{"compound": "TlSe-type InGaSe2", "space_group": "I4/mcm", "method": "r²SCAN", "volume [Å³ per atom]": 26}
{"compound": "Ag2 Se3 Sn1 (010)", "space_group": "Fdd2", "system": "12.8 Å thick layer", "method": "LDA", "remark": "doubtful: it includes the strain energy of another functional's geometry", "surface energy [J/m²]": 0.4}